Computed values

| formula | space group | case | functional | result |
|---|---|---|---|---|
| BaSr2Ge3O9 | P4/mmm | +4.5% biaxial strain in the (110) plane | DFT (PBEsol) | DOS near EF (about ±0.4 eV) 0.204 states/eV per atom; energy difference ΔE with respect to the unstrained lattice 48.86 meV/atom; average in-plane normal stress (+ tensile, − compressive) 14.20 GPa |
| NbWRu2O8 | P2/m | +0.8% (100) biaxial strain | DFT (PBE) | DOS near EF (about ±0.4 eV) 0.596 states/eV per atom; energy difference ΔE with respect to the unstrained lattice 0.850 meV/atom; average in-plane normal stress (+ tensile, − compressive) 1.311 GPa |
| Hf3Ti3Al6C10 | P3m1 | at 10 GPa | vdW-DF2 | DOS near EF (about ±0.4 eV) 0.115 states/eV per atom |
| klockmannite cupric selenide | P63/mmc | +3% (0001) biaxial strain | DFT (PBE) | DOS near EF (about ±0.4 eV) 0.399 states/eV per atom |
| YZr2Ni3Al3 | Ima2 | - | DFT (PBE) | DOS near EF (about ±0.4 eV) 0.595 states/eV per atom; configurational energy (Amm2 ordering taken as zero) -12.64 meV/atom |
| Au4Al5Ga3 | P-42m | P-42m-type order, 42% pairs of dissimilar atoms | DFT (PBE) | DOS near EF (about ±0.4 eV) 0.335 states/eV per atom; configurational energy (P-43m ordering taken as zero) -3.747 meV/atom |
| Pd8In3Sn | P-6m2 | - | DFT (PBEsol) | DOS near EF (about ±0.4 eV) 0.395 states/eV per atom |
| ZrVP | Pnma | -1.5% biaxial strain in the (100) plane, other dimensions held | DFT (PBE) | DOS near EF (about ±0.4 eV) 0.491 states/eV per atom |